compound; case; functional; remark; result
GaAs(110) surface terminated by one OH per top-layer Ga and one H per top-layer As; reaction O-H* + AlMe3 → O-AlMe2* + CH4 (first ligand exchange), 1.35 nm² surface cell; transition-state theory on ωB97M-V//r²SCAN+rVV10; r2SCAN+rVV10 missed its lab check on barriers; "log10 of the rate of crossing the barrier in s⁻¹ (from the gas at 1 Torr, per free site, 300 °C) 4.3; log10 of the rate of crossing the barrier in s⁻¹ (from the gas at 1 Torr, per free site, 400 °C) 3.5; log10 of the rate constant of crossing the barrier in s⁻¹ (from the adsorbed state, 100 °C) 2.0; log10 of the rate constant of crossing the barrier in s⁻¹ (from the adsorbed state, 200 °C) 4.3; log10 of the rate constant of crossing the barrier in s⁻¹ (from the adsorbed state, 300 °C) 5.9; log10 of the rate constant of crossing the barrier in s⁻¹ (from the adsorbed state, 400 °C) 7.0"
dimerized Si(100)-(2×1) with one terminal Si-H bond per dimer atom; etch step (*Si)2(*SiH)Si• + CHF3(g) → (*Si)2(*SiH)SiF + CHF2(g) (the dangling bond taking F from CHF3), 1.18 nm² surface cell; transition-state theory on HSE06-D3(BJ)//r²SCAN+rVV10; "this method missed its lab check on barriers; semilocal DFT tends to lower or remove radicals' barriers"; "log10 of the rate of crossing the barrier in s⁻¹ (from the gas at 1 Torr, per free site, 25 °C) -18.8; log10 of the rate of crossing the barrier in s⁻¹ (from the gas at 1 Torr, per free site, 250 °C) -9.4; log10 of the rate of crossing the barrier in s⁻¹ (from the gas at 1 Torr, per free site, 600 °C) -4.2; log10 of the rate constant of crossing the barrier in s⁻¹ (from the adsorbed state, 25 °C) -10.5; log10 of the rate constant of crossing the barrier in s⁻¹ (from the adsorbed state, 250 °C) -0.4"
GaP(110) slab, otherwise clean; "reaction H2(g) + CH3* → H* + CH4(g) (exchange with a surface group; the molecule's H atom bonds to the surface group's C atom, and the rest of the molecule stays on the surface) at a surface Ga atom, an adjacent P capped with H, A_cell = 1.25 nm²"; transition-state theory on HSE06-D3(BJ)//r²SCAN+rVV10; not checked against measurements; "log10 of the rate of crossing the barrier in s⁻¹ (from the gas at 1 Torr, per free site, 400 °C) -6.2; log10 of the rate of crossing the barrier in s⁻¹ (from the gas at 1 Torr, per free site, 550 °C) -4.6; log10 of the rate of crossing the barrier in s⁻¹ (from the gas at 1 Torr, per free site, 700 °C) -3.4"
α-cristobalite SiO2(101) surface with 4.9 single silanol groups/nm²; "reaction O-Ta(NMe2)4* + H2 → O-TaH(NMe2)3* + HNMe2 (co-reactant's ligand exchange; following O-H* + Ta(NMe2)5 → O-Ta(NMe2)4* + HNMe2; the grafted Ta is bonded to one O of the surface), 1.63 nm² supercell"; transition-state theory on rev-vdW-DF2//r²SCAN+rVV10; r2SCAN+rVV10 missed its lab check on barriers; "log10 of the rate of crossing the barrier in s⁻¹ (from the gas at 1 Torr, per free site, 100 °C) -9.2; log10 of the rate of crossing the barrier in s⁻¹ (from the gas at 1 Torr, per free site, 200 °C) -6.5; log10 of the rate of crossing the barrier in s⁻¹ (from the gas at 1 Torr, per free site, 300 °C) -4.7; log10 of the rate of crossing the barrier in s⁻¹ (from the gas at 1 Torr, per free site, 400 °C) -3.5"
dimerized Si0.5Ge0.5(100)-(2×1) with all dimer atoms singly capped by chlorine; "etch step H(g) → H (on the site's neighbour Si), with none of the surface's bonds parted (the first reaction of H• near the Si-Si back bond of (*Si)2SiCl2; once the site has reacted with 1 Cl2), near the site: one Si that starts bonded to Si at 2.33, Si at 2.35, Si at 2.35 and Ge at 2.41 Å, 1.22 nm² cell"; transition-state theory on HSE06-D3(BJ)//r²SCAN+rVV10 with a CCSD(T) cluster correction; "this method missed its lab check on barriers; another bond may react more easily; includes the strain of a crowded layer; one random arrangement of the alloy; semilocal DFT tends to lower or remove radicals' barriers; the saddle may be that of another motion"; "log10 of the rate of crossing the barrier in s⁻¹ (from the gas at 1 Torr, per free site, 25 °C) 2.6; log10 of the rate of crossing the barrier in s⁻¹ (from the gas at 1 Torr, per free site, 250 °C) 3.7; log10 of the rate of crossing the barrier in s⁻¹ (from the gas at 1 Torr, per free site, 600 °C) 4.4"
clean m-HfO2(001); etch step CH2F2(g) → CH2F (on 1 Hf and 1 O) + F (on 2 Hf), with the surface's Hf-O parted (CH2F2 breaking its C-F bond), 1.06 nm² surface cell; transition-state theory on rev-vdW-DF2//r²SCAN+rVV10; "not checked against measurements; the surface is metastable, as it has a lower form"; "log10 of the rate of crossing the barrier in s⁻¹ (from the gas at 1 Torr, per free site, 25 °C) -4.9; log10 of the rate of crossing the barrier in s⁻¹ (from the gas at 1 Torr, per free site, 250 °C) -2.2; log10 of the rate of crossing the barrier in s⁻¹ (from the gas at 1 Torr, per free site, 600 °C) -0.5; log10 of the rate constant of crossing the barrier in s⁻¹ (from the adsorbed state, 25 °C) -3.1; log10 of the rate constant of crossing the barrier in s⁻¹ (from the adsorbed state, 250 °C) 3.5; log10 of the rate constant of crossing the barrier in s⁻¹ (from the adsorbed state, 600 °C) 7.1"
OH-covered bixbyite In2O3(111), bridging OH site density 3.4 per nm²; "reaction O-Sn(OMe)3* + H2O → O-Sn(OH)(OMe)2* + MeOH (co-reactant's ligand exchange; following O-H* + Sn(OMe)4 → O-Sn(OMe)3* + MeOH; the grafted Sn is bonded to two O of the surface), 1.78 nm² surface cell"; transition-state theory on HSE06-D3(BJ)//r²SCAN+rVV10; "r2SCAN+rVV10 missed its lab check on barriers; the barrier may be largely the molecule's release from another site; the products lie above the transition state"; "log10 of the rate of crossing the barrier in s⁻¹ (from the gas at 1 Torr, per free site, 300 °C) 2.8; log10 of the rate of crossing the barrier in s⁻¹ (from the gas at 1 Torr, per free site, 400 °C) 2.6; log10 of the rate constant of crossing the barrier in s⁻¹ (from the adsorbed state, 100 °C) -0.9; log10 of the rate constant of crossing the barrier in s⁻¹ (from the adsorbed state, 200 °C) 1.9; log10 of the rate constant of crossing the barrier in s⁻¹ (from the adsorbed state, 300 °C) 3.7; log10 of the rate constant of crossing the barrier in s⁻¹ (from the adsorbed state, 400 °C) 4.9"
clean MgO(100) surface; ligand transfer O* + CH3COCl → O-CO(CH3)* + Cl*, which hands Cl to a top Mg atom (originally bonded to 5 O), 1.41 nm² surface cell; transition-state theory on r²SCAN+rVV10; not checked against measurements; "log10 of the rate of crossing the barrier in s⁻¹ (from the gas at 1 Torr, per free site, 250 °C) 4.2; log10 of the rate of crossing the barrier in s⁻¹ (from the gas at 1 Torr, per free site, 350 °C) 3.6; log10 of the rate constant of crossing the barrier in s⁻¹ (from the adsorbed state, 150 °C) 10.7; log10 of the rate constant of crossing the barrier in s⁻¹ (from the adsorbed state, 250 °C) 10.9; log10 of the rate constant of crossing the barrier in s⁻¹ (from the adsorbed state, 350 °C) 11.0"
unpassivated, adsorbate-free Ge(001) surface, 2×1; reaction Si3H8(g) → Si3H7* + H* (dissociative adsorption) at the two atoms of one dimer (bare Ge and bare Ge), 2.56 nm² surface cell; transition-state theory on HSE06-D3(BJ)//r²SCAN+rVV10; r2SCAN+rVV10 missed its lab check on barriers; "log10 of the rate of crossing the barrier in s⁻¹ (from the gas at 1 Torr, per free site, 300 °C) 3.5; log10 of the rate of crossing the barrier in s⁻¹ (from the gas at 1 Torr, per free site, 400 °C) 2.9; log10 of the rate of crossing the barrier in s⁻¹ (from the gas at 1 Torr, per free site, 500 °C) 2.6; log10 of the rate constant of crossing the barrier in s⁻¹ (from the adsorbed state, 300 °C) 6.9; log10 of the rate constant of crossing the barrier in s⁻¹ (from the adsorbed state, 400 °C) 7.7; log10 of the rate constant of crossing the barrier in s⁻¹ (from the adsorbed state, 500 °C) 8.3"
single-layer MoS2 with one upper-sublayer S vacancy per 16 upper-sublayer S atoms; etch step COF2(g) → COF (near the surface, with no covalent bond to it) + F (on 3 Mo) (COF2 breaking its C-F bond), 1.40 nm² surface cell; transition-state theory on rev-vdW-DF2//r²SCAN+rVV10; not checked against measurements; "log10 of the rate of crossing the barrier in s⁻¹ (from the gas at 1 Torr, per free site, 25 °C) -17.0; log10 of the rate of crossing the barrier in s⁻¹ (from the gas at 1 Torr, per free site, 250 °C) -8.4; log10 of the rate of crossing the barrier in s⁻¹ (from the gas at 1 Torr, per free site, 600 °C) -3.6; log10 of the rate constant of crossing the barrier in s⁻¹ (from the adsorbed state, 25 °C) -9.9; log10 of the rate constant of crossing the barrier in s⁻¹ (from the adsorbed state, 250 °C) -0.2"
bare In0.5Ga0.5As(110); "etch step *GaF + HF(g) → *GaF-F + H (on 1 As) (HF splitting its H-F bond; once the site has reacted with 1 HF), 1.46 nm² cell"; transition-state theory on HSE06-D3(BJ)//r²SCAN+rVV10; "not checked against measurements; a higher saddle may lie on the way; the alloy is an ordered stand-in"; "log10 of the rate of crossing the barrier in s⁻¹ (from the gas at 1 Torr, per free site, 250 °C) 1.7; log10 of the rate of crossing the barrier in s⁻¹ (from the gas at 1 Torr, per free site, 600 °C) 2.2; log10 of the rate constant of crossing the barrier in s⁻¹ (from the adsorbed state, 25 °C) -4.8; log10 of the rate constant of crossing the barrier in s⁻¹ (from the adsorbed state, 250 °C) 3.1; log10 of the rate constant of crossing the barrier in s⁻¹ (from the adsorbed state, 600 °C) 7.3"
Ag(111) surface, no adsorbates or surface termination groups; reaction W(CO)6 → W(CO)5* + CO* (dissociative adsorption), 1.15 nm² surface cell; transition-state theory on rev-vdW-DF2//r²SCAN+rVV10; r2SCAN+rVV10 missed its lab check on barriers; "log10 of the rate of crossing the barrier in s⁻¹ (from the gas at 1 Torr, per free site, 100 °C) -10.3; log10 of the rate of crossing the barrier in s⁻¹ (from the gas at 1 Torr, per free site, 200 °C) -8.0; log10 of the rate of crossing the barrier in s⁻¹ (from the gas at 1 Torr, per free site, 300 °C) -6.5; log10 of the rate of crossing the barrier in s⁻¹ (from the gas at 1 Torr, per free site, 400 °C) -5.4; log10 of the rate constant of crossing the barrier in s⁻¹ (from the adsorbed state, 100 °C) -1.5; log10 of the rate constant of crossing the barrier in s⁻¹ (from the adsorbed state, 200 °C) 1.4"
bare tetragonal SrTiO3(001), SrO-ended; etch step SF6(g) → 2 F (each on 2 Sr) + SF4 (on 1 Sr), where the SF4 is held only through its F, with no bond from its S to the surface (SF6 breaking its S-F bond), 1.21 nm² cell; transition-state theory on r²SCAN+rVV10; "not checked against measurements; a spin crossing wasn't calculated"; "log10 of the rate of crossing the barrier in s⁻¹ (from the gas at 1 Torr, per free site, 25 °C) -0.1; log10 of the rate of crossing the barrier in s⁻¹ (from the gas at 1 Torr, per free site, 250 °C) 1.7; log10 of the rate of crossing the barrier in s⁻¹ (from the gas at 1 Torr, per free site, 600 °C) 3.0; log10 of the rate constant of crossing the barrier in s⁻¹ (from the adsorbed state, 25 °C) 6.2; log10 of the rate constant of crossing the barrier in s⁻¹ (from the adsorbed state, 250 °C) 9.5; log10 of the rate constant of crossing the barrier in s⁻¹ (from the adsorbed state, 600 °C) 11.4"
bare InP(110); etch step CF3I(g) → CF3 (on 1 In) + I (on 1 P) (CF3I breaking its C-I bond), 1.47 nm² cell; transition-state theory on rev-vdW-DF2//r²SCAN+rVV10; not checked against measurements; "log10 of the rate of crossing the barrier in s⁻¹ (from the gas at 1 Torr, per free site, 25 °C) -3.4; log10 of the rate of crossing the barrier in s⁻¹ (from the gas at 1 Torr, per free site, 250 °C) -1.3; log10 of the rate of crossing the barrier in s⁻¹ (from the gas at 1 Torr, per free site, 600 °C) 0.1; log10 of the rate constant of crossing the barrier in s⁻¹ (from the adsorbed state, 25 °C) -1.3; log10 of the rate constant of crossing the barrier in s⁻¹ (from the adsorbed state, 250 °C) 4.6; log10 of the rate constant of crossing the barrier in s⁻¹ (from the adsorbed state, 600 °C) 7.8"
ZrF4 (β polymorph), (100) surface; "ligand transfer F* + SiCl4 → Cl* + SiFCl3, which hands Cl to a top Zr atom (originally bonded to 6 F; already with 1 Cl in place of as many F), 1.54 nm² surface cell"; transition-state theory on ωB97M-V//r²SCAN+rVV10; r2SCAN+rVV10 missed its lab check on barriers; "log10 of the rate of crossing the barrier in s⁻¹ (from the gas at 1 Torr, per free site, 150 °C) -4.3; log10 of the rate of crossing the barrier in s⁻¹ (from the gas at 1 Torr, per free site, 250 °C) -3.4; log10 of the rate of crossing the barrier in s⁻¹ (from the gas at 1 Torr, per free site, 350 °C) -2.8; log10 of the rate constant of crossing the barrier in s⁻¹ (from the adsorbed state, 150 °C) 0.9; log10 of the rate constant of crossing the barrier in s⁻¹ (from the adsorbed state, 250 °C) 2.9; log10 of the rate constant of crossing the barrier in s⁻¹ (from the adsorbed state, 350 °C) 4.3"
β-phase Si3N4(0001) with surface group densities of 6.0 nm⁻² (NH2) and 6.0 nm⁻² (NH); reaction Ni(CO)4 → Ni(CO)3* + CO (neutral ligand's displacement), 1.50 nm² surface cell; transition-state theory on RPBE//r²SCAN+rVV10; not checked against measurements; "log10 of the rate of crossing the barrier in s⁻¹ (from the gas at 1 Torr, per free site, 100 °C) -16.1; log10 of the rate of crossing the barrier in s⁻¹ (from the gas at 1 Torr, per free site, 200 °C) -12.0; log10 of the rate of crossing the barrier in s⁻¹ (from the gas at 1 Torr, per free site, 300 °C) -9.4; log10 of the rate of crossing the barrier in s⁻¹ (from the gas at 1 Torr, per free site, 400 °C) -7.5"
hydroxylated bixbyite Y2O3(111), with 3.1 bridging OH per nm²; "reaction O-Y(MeCp)2* + H2O → O-Y(MeCp)(OH)* + MeCpH (co-reactant's ligand exchange; following O-H* + Y(MeCp)3 → O-Y(MeCp)2* + MeCpH; the grafted Y is bonded to one O and one OH of the surface), 1.94 nm² cell"; transition-state theory on r²SCAN+rVV10; "this method missed its lab check on barriers; the barrier may be largely the molecule's release from another site; the products lie above the transition state"; "log10 of the rate of crossing the barrier in s⁻¹ (from the gas at 1 Torr, per free site, 200 °C) 3.3; log10 of the rate of crossing the barrier in s⁻¹ (from the gas at 1 Torr, per free site, 300 °C) 3.1; log10 of the rate of crossing the barrier in s⁻¹ (from the gas at 1 Torr, per free site, 400 °C) 3.0; log10 of the rate constant of crossing the barrier in s⁻¹ (from the adsorbed state, 100 °C) 0.8; log10 of the rate constant of crossing the barrier in s⁻¹ (from the adsorbed state, 200 °C) 3.4; log10 of the rate constant of crossing the barrier in s⁻¹ (from the adsorbed state, 300 °C) 5.1"
clean AlSb (110) facet; "reaction AsH3(g) → AsH2* + H* (dissociative adsorption; AsH2 goes to the Al atom and H to the Sb atom) at two bonded surface atoms (bare Al and bare Sb), 1.61 nm² surface cell"; transition-state theory on HSE06-D3(BJ)//r²SCAN+rVV10; "r2SCAN+rVV10 missed its lab check on barriers; a higher saddle may lie on the way"; "log10 of the rate of crossing the barrier in s⁻¹ (from the gas at 1 Torr, per free site, 400 °C) 1.8; log10 of the rate of crossing the barrier in s⁻¹ (from the gas at 1 Torr, per free site, 550 °C) 2.1; log10 of the rate of crossing the barrier in s⁻¹ (from the gas at 1 Torr, per free site, 700 °C) 2.2; log10 of the rate constant of crossing the barrier in s⁻¹ (from the adsorbed state, 400 °C) 4.9; log10 of the rate constant of crossing the barrier in s⁻¹ (from the adsorbed state, 550 °C) 6.3; log10 of the rate constant of crossing the barrier in s⁻¹ (from the adsorbed state, 700 °C) 7.3"
H-covered (0001) surface of 4H-SiC; "reaction SiH4(g) + H* → SiH3* + H2(g) (exchange with a surface group; the molecule's Si atom gives one of its own H atoms to the leaving group, and takes the surface's) at a surface Si atom, 0.98 nm² surface cell"; transition-state theory on rev-vdW-DF2//r²SCAN+rVV10; not checked against measurements; "log10 of the rate of crossing the barrier in s⁻¹ (from the gas at 1 Torr, per free site, 1100 °C) -1.2; log10 of the rate of crossing the barrier in s⁻¹ (from the gas at 1 Torr, per free site, 1350 °C) 0.1; log10 of the rate of crossing the barrier in s⁻¹ (from the gas at 1 Torr, per free site, 1600 °C) 1.1"
ScF3(100), fivefold site; ligand transfer F* + SiHCl(CH3)2 → Cl* + SiHF(CH3)2, which hands Cl to a top Sc atom (originally bonded to 5 F), 1.62 nm² surface cell; transition-state theory on rev-vdW-DF2//r²SCAN+rVV10; "r2SCAN+rVV10 missed its lab check on barriers; a lower path may exist"; "log10 of the rate of crossing the barrier in s⁻¹ (from the gas at 1 Torr, per free site, 150 °C) 0.0; log10 of the rate of crossing the barrier in s⁻¹ (from the gas at 1 Torr, per free site, 250 °C) -0.1; log10 of the rate of crossing the barrier in s⁻¹ (from the gas at 1 Torr, per free site, 350 °C) -0.2; log10 of the rate constant of crossing the barrier in s⁻¹ (from the adsorbed state, 150 °C) 3.4; log10 of the rate constant of crossing the barrier in s⁻¹ (from the adsorbed state, 250 °C) 5.0; log10 of the rate constant of crossing the barrier in s⁻¹ (from the adsorbed state, 350 °C) 6.1"
H-terminated diamond(100)-(2×1) with one H per dimer atom; "etch step (*C)CH3 + H(g) → *C• + CH4(g) (H• breaking the last C-C back bond; once the site has reacted with 2 H2), 1.01 nm² surface cell"; transition-state theory on HSE06-D3(BJ)//r²SCAN+rVV10; "this method missed its lab check on barriers; semilocal DFT tends to lower or remove radicals' barriers"; "log10 of the rate of crossing the barrier in s⁻¹ (from the gas at 1 Torr, per free site, 25 °C) -4.2; log10 of the rate of crossing the barrier in s⁻¹ (from the gas at 1 Torr, per free site, 250 °C) 0.0; log10 of the rate of crossing the barrier in s⁻¹ (from the gas at 1 Torr, per free site, 600 °C) 2.3"
hydrogen-covered Ge0.875Sn0.125 (001) surface with 2×1 periodicity, apart from the reaction site, with in-plane lattice constrained to germanium (ε = −1.9%); reaction SiH2Cl2(g) → SiH2Cl* + Cl* (dissociative adsorption) at the two atoms of one dimer (bare Ge and bare Ge), 2.56 nm² surface cell; transition-state theory on HSE06-D3(BJ)//r²SCAN+rVV10; "r2SCAN+rVV10 missed its lab check on barriers; one random arrangement of the alloy"; "log10 of the rate of crossing the barrier in s⁻¹ (from the gas at 1 Torr, per free site, 300 °C) 1.3; log10 of the rate of crossing the barrier in s⁻¹ (from the gas at 1 Torr, per free site, 400 °C) 1.3; log10 of the rate of crossing the barrier in s⁻¹ (from the gas at 1 Torr, per free site, 500 °C) 1.3; log10 of the rate constant of crossing the barrier in s⁻¹ (from the adsorbed state, 300 °C) 7.2; log10 of the rate constant of crossing the barrier in s⁻¹ (from the adsorbed state, 400 °C) 7.9; log10 of the rate constant of crossing the barrier in s⁻¹ (from the adsorbed state, 500 °C) 8.3"
fluorine-passivated α-Al2O3(0001) with 15.3 fluorine atoms per nm²; ligand transfer F* + AlCl2(CH3) → Cl* + AlFCl(CH3), which hands Cl to a top Al atom (originally bonded to 3 O and 3 F), 1.37 nm² surface cell; transition-state theory on r²SCAN+rVV10; "this method missed its lab check on barriers; a surface atom is also pulled from its site; the products lie above the transition state"; "log10 of the rate of crossing the barrier in s⁻¹ (from the gas at 1 Torr, per free site, 150 °C) -13.3; log10 of the rate of crossing the barrier in s⁻¹ (from the gas at 1 Torr, per free site, 250 °C) -10.7; log10 of the rate of crossing the barrier in s⁻¹ (from the gas at 1 Torr, per free site, 350 °C) -8.9; log10 of the rate constant of crossing the barrier in s⁻¹ (from the adsorbed state, 150 °C) -5.4; log10 of the rate constant of crossing the barrier in s⁻¹ (from the adsorbed state, 250 °C) -2.1; log10 of the rate constant of crossing the barrier in s⁻¹ (from the adsorbed state, 350 °C) 0.2"
OH-terminated anatase TiO2(001) with 4.7 terminal OH groups per nm²; reaction OH* + N2H4 → NHNH2* + H2O (surface group's replacement), 1.28 nm² surface cell; transition-state theory on ωB97M-V//r²SCAN+rVV10; "not checked against measurements; a barrierless path may exist; the products lie above the transition state"; "log10 of the rate of crossing the barrier in s⁻¹ (from the gas at 1 Torr, per free site, 100 °C) 2.8; log10 of the rate of crossing the barrier in s⁻¹ (from the gas at 1 Torr, per free site, 200 °C) 2.2; log10 of the rate of crossing the barrier in s⁻¹ (from the gas at 1 Torr, per free site, 300 °C) 1.9; log10 of the rate of crossing the barrier in s⁻¹ (from the gas at 1 Torr, per free site, 400 °C) 1.7; log10 of the rate constant of crossing the barrier in s⁻¹ (from the adsorbed state, 100 °C) 3.1; log10 of the rate constant of crossing the barrier in s⁻¹ (from the adsorbed state, 200 °C) 5.2"